First-principles data

| Compound | Symmetry | Theory | Result |
|---|---|---|---|
| Ca1 S1 Se1 Zn1 | Pmm2 | DFT-LDA | formation enthalpy -1.2 eV/atom |
| Ge3 S2 Se4 | P3̄m1 | r2SCAN meta-GGA | average DOS within approximately ±0.2 eV of the Fermi level 0.131 states/eV per atom |